When half-Heusler LiInSn (r2SCAN-relaxed structure) is calculated with HSE06 + Boltzmann transport with a constant mean free path (remark: the same calculation in r2SCAN missed its lab check; its Fermi surface is small, so slight doping could change this greatly), the ordinary Hall coefficient for ωcτ ≪ 1 at 295 K (RH < 0 for electrons) is -210 ×10⁻¹⁰ m³/C.

We ran LAK + Boltzmann transport with a constant relaxation time on LaCo2B2 (space group I4/mmm) (r2SCAN structure) (remark: the same calculation in r2SCAN missed its lab check on Hall coefficients for a constant mean free path) and found that its initial slope dρ_H/dB of the ordinary Hall resistivity for B ∥ a at 295 K (negative if electron-like) is 0.283 ×10⁻¹⁰ m³/C, its RH (ordinary, B → 0, B ∥ c, T = 295 K, negative if electron-like) is 4.10 ×10⁻¹⁰ m³/C and its ordinary Hall coefficient R0 in the weak-field limit at 295 K, averaged over directions (negative for electron-like carriers) is 1.56 ×10⁻¹⁰ m³/C.